With DFT-r2SCAN, we obtain for orthorhombic ScRh4In3 (Pmmm) (-1.5% uniaxial strain along [010]) a longest distance from Rh to its first shell of neighbours of 3.391 Å and a mean transverse strain of 0.555 %.
Calculations on orthorhombic LaSmRh4Si4 (Cmmm) (-0.5% biaxial strain in the (010) plane) with DFT-PBEsol yield a longest distance from Rh to its first shell of neighbours of 2.387 Å and a strain normal to the (010) plane of 0.450 %.
With DFT-HSE06, we obtain for BaSrRhH5 (Imm2) (+2.4% uniaxial strain along [100]) a longest distance from Rh to its first shell of neighbours of 1.804 Å and a mean transverse strain of -0.623 %.
Calculations on orthorhombic Co4RhNiAl6 (Imm2) with DFT-PBEsol yield a longest distance from Rh to its first shell of neighbours of 2.868 Å.
With DFT-r2SCAN, we obtain for Rh3NiAl6 (Amm2) (at 8 GPa) a longest distance from Rh to its first shell of neighbours of 3.041 Å and a change in volume of -4.102 %.
Calculations on orthorhombic RhSn2 (Cmce) (+2% biaxial strain in the (010) plane) with DFT-r2SCAN yield a longest distance from Rh to its first shell of neighbours of 2.958 Å and a strain normal to the (010) plane of -1.569 %.
Calculations on monoclinic MgRh6Pt (C2/m) (at 2.5 GPa) with DFT-r2SCAN yield a longest distance from Rh to its first shell of neighbours of 2.745 Å and a change in volume of -1.028 %.
Calculations on monoclinic Nb3Co2Rh (Cm) (at 12 GPa) with DFT-r2SCAN yield a longest distance from Rh to its first shell of neighbours of 2.857 Å and a change in volume of -4.816 %.
Calculations on orthorhombic MgRh4Al3 (Cmmm) with DFT-r2SCAN yield a longest distance from Rh to its first shell of neighbours of 3.095 Å.